DFT results

compound, symmetry, system, theory, remark, result
tetragonal Al2PdIr2FeTi2, No. 115, -, TM, -, formation energy -0.81 eV/atom
orthorhombic Ni2W3Ta, No. 65, -, MACE-MPA-0 (machine-learned potential), -, bulk modulus 262 GPa
trigonal Cu2ScYO4, No. 164, -2.4% equibiaxial strain in (0001), B3PW91, -, calculated smallest direct gap 4.211 eV
cubic AgTi, No. 221, -, PBEsol+DMFT, -, largest lasting moment of a d shell in the paramagnet 0.826 μB; largest instantaneous moment of a d shell 1.835 μB; mass enhancement of the quasiparticles 1.847
Pt3Se4, C2/m, -, optB88-vdW, doubtful: it includes the strain energy of another functional's geometry, formation energy -0.13 eV/atom
Fe11Si5, Pm-3m, -, DFT-PBEsol, -, magnetic moment 0.76 μB/atom
tetragonal W5Ti4Hf, No. 123, -, TM, -, formation energy 0.14 eV/atom
trigonal Zr2Hf2C2SeS, No. 156, "ordered, space group P3m1, 37% unlike pairs", DFT (r2SCAN), -, density 8.937 g/cm³; mean distance to the nearest neighbour 2.408 Å